r2SCAN+U run on SrCaCu(PO4)2 in No. 2 finished: bulk modulus B0 = 81 GPa
r2SCAN run on TlSr2IrO6 in No. 2 finished: bulk modulus B0 = 130 GPa